{"formula": "clean (0001) surface of β-Si3N4", "case": "reacted SiMe4 (split into C4H9Si (on Si) and 3 × H (on N)), adsorbed at an areal density of 0.67/nm²", "xc": "r²SCAN on r²SCAN+rVV10 geometries", "remark": "the surface is metastable, as it has a lower form; other products may be lower", "vacuum level with the adsorbate relative to that of the adsorbate-free surface [eV]": -0.84}
{"formula": "bare bixbyite In2O3(111)", "case": "intact adsorbed HfCl4, coverage 0.56 per nm²", "xc": "r²SCAN on r²SCAN+rVV10 geometries", "remark": "partly dissociated, with a bond stretched by over 18%; at best metastable, as a reacted form is lower", "vacuum level with the adsorbate relative to that of the adsorbate-free surface [eV]": 0.66}
{"formula": "HfO2(-111) (monoclinic, clean surface)", "case": "intact adsorbed CoCp(CO)2, adsorbed at an areal density of 0.76/nm²", "xc": "r²SCAN on r²SCAN+rVV10 geometries", "vacuum level with the adsorbate relative to that of the adsorbate-free surface [eV]": -0.26}
{"formula": "ZrO2(-111) (monoclinic, clean surface)", "case": "intact adsorbed SiHCl3, adsorbed at an areal density of 0.75/nm²", "xc": "r²SCAN on r²SCAN+rVV10 geometries", "remark": "at best metastable, as a reacted form is lower", "vacuum level with the adsorbate relative to that of the adsorbate-free surface [eV]": 0.55}
{"formula": "hydroxylated anatase TiO2(001), with 4.7 terminal OH per nm²", "case": "adsorbed product of the step O-H* + ZrCl4 → O-ZrCl3* + HCl, coverage 0.78 per nm²", "xc": "r²SCAN on r²SCAN+rVV10 geometries", "remark": "the real surface's full reconstruction is left out; the product may have lower forms", "vacuum level with the adsorbate relative to that of the adsorbate-free surface [eV]": 0.48}
{"formula": "(0001)-oriented α-Al2O3 with its surface hydroxylated to 15.3 bridging OH per nm²", "case": "adsorbed product of the step O-H* + O-SiCl3* → (O)2SiCl2* + HCl (earlier: SiCl4 binds at O-H and loses Cl as HCl), adsorbed at an areal density of 0.73/nm²", "xc": "r²SCAN on r²SCAN+rVV10 geometries", "remark": "the product may have lower forms", "vacuum level with the adsorbate relative to that of the adsorbate-free surface [eV]": 1.09}
{"formula": "bare GaN(10-10) surface", "case": "intact adsorbed RuCp2, adsorbed at an areal density of 1.01/nm²", "xc": "r²SCAN on r²SCAN+rVV10 geometries", "remark": "partly dissociated, with a bond stretched by over 18%", "vacuum level with the adsorbate relative to that of the adsorbate-free surface [eV]": -1.00}
{"formula": "bare Si(100) in the p(2×2) buckled-dimer reconstruction", "case": "reacted SiH2(NHtBu)2 (split into C8H21N2Si (on Si) and H (on Si)), adsorbed at an areal density of 0.42/nm²", "xc": "r²SCAN on r²SCAN+rVV10 geometries", "remark": "other products may be lower", "vacuum level with the adsorbate relative to that of the adsorbate-free surface [eV]": -0.87}
{"formula": "bare AlN(10-10) surface", "case": "intact adsorbed AsH3, adsorbed at an areal density of 1.08/nm²", "xc": "r²SCAN on r²SCAN+rVV10 geometries", "remark": "at best metastable, as a reacted form is lower", "vacuum level with the adsorbate relative to that of the adsorbate-free surface [eV]": -0.65}
{"formula": "(0001) face of hexagonal-phase La2O3 after hydroxylation, with OH at an areal density of 10.0 nm⁻²", "case": "adsorbed product of the step O-H* + TaCl5 → O-TaCl4* + HCl, adsorbed at an areal density of 0.83/nm²", "xc": "r²SCAN on r²SCAN+rVV10 geometries", "remark": "one of several forms of this termination; the surface is metastable, as it has a lower form; the product may have lower forms", "vacuum level with the adsorbate relative to that of the adsorbate-free surface [eV]": 0.86}
{"formula": "α-cristobalite SiO2(101) with 4.9 Si-H per nm²", "case": "reacted acetic acid (turned into C2H5O2 (with H from the slab, on Si)), coverage 0.61 per nm²", "xc": "r²SCAN on r²SCAN+rVV10 geometries", "remark": "other products may be lower", "vacuum level with the adsorbate relative to that of the adsorbate-free surface [eV]": -0.19}
{"formula": "amorphous Ta2O5 with 4.7 OH per nm²", "case": "adsorbed product of the step O-AlEt2* + H2O → O-AlEt(OH)* + C2H6 (earlier: AlEt3 monomer binds at O-H and loses Et as C2H6), coverage 0.79 per nm²", "xc": "r²SCAN on r²SCAN+rVV10 geometries", "remark": "one small patch, and a learned potential made the glass; the surface is metastable, as it has a lower form; the product may have lower forms", "vacuum level with the adsorbate relative to that of the adsorbate-free surface [eV]": 0.73}
{"formula": "H/Ge(100)-(2×1) (1 ML, one H per dimer atom)", "case": "reacted O3 (turned into HO3 (with H from the slab, on Ge)), adsorbed at an areal density of 0.78/nm²", "xc": "r²SCAN on r²SCAN+rVV10 geometries", "remark": "other products may be lower", "vacuum level with the adsorbate relative to that of the adsorbate-free surface [eV]": 0.55}
{"formula": "bare Si0.5Ge0.5(100), with buckled dimers (p(2×2))", "case": "intact adsorbed SiMe3Cl, coverage 0.82 per nm²", "xc": "r²SCAN on r²SCAN+rVV10 geometries", "remark": "one random arrangement of the alloy; at best metastable, as a reacted form is lower", "vacuum level with the adsorbate relative to that of the adsorbate-free surface [eV]": -1.07}
{"formula": "bare In0.5Ga0.5As(110) surface", "case": "intact adsorbed PH3, adsorbed at an areal density of 0.69/nm²", "xc": "r²SCAN on r²SCAN+rVV10 geometries", "remark": "the alloy is an ordered stand-in", "vacuum level with the adsorbate relative to that of the adsorbate-free surface [eV]": -0.49}
{"formula": "bare InP(110) surface", "case": "intact adsorbed Hf(NMe2)4, adsorbed at an areal density of 0.68/nm²", "xc": "r²SCAN on r²SCAN+rVV10 geometries", "vacuum level with the adsorbate relative to that of the adsorbate-free surface [eV]": -0.97}
{"formula": "bare MgO(100) surface", "case": "intact adsorbed AlEt3, adsorbed at an areal density of 0.71/nm²", "xc": "r²SCAN on r²SCAN+rVV10 geometries", "vacuum level with the adsorbate relative to that of the adsorbate-free surface [eV]": 0.55}
{"formula": "amorphous InGaZnO4 bearing 6.9 OH groups per square nanometer", "case": "adsorbed product of the step O-H* + O-AlMeCl* → (O)2AlCl* + CH4 (earlier: AlMe2Cl monomer binds at O-H and loses Me as CH4), adsorbed at an areal density of 0.86/nm²", "xc": "r²SCAN on r²SCAN+rVV10 geometries", "remark": "one small patch, and a learned potential made the glass; the surface is metastable, as it has a lower form; the product may have lower forms", "vacuum level with the adsorbate relative to that of the adsorbate-free surface [eV]": 1.00}